the reaction cyclo[C(CH2CH3)CH2CH2CHCH]* → EtCpH* + H* on Rh(100) (EtCpH: 1-ethylcyclopentadiene) was studied in optB88-vdW//rev-vdW-DF2 (remark: not checked against measurements), where its energy of reaction with all species adsorbed separately equals -0.39 eV.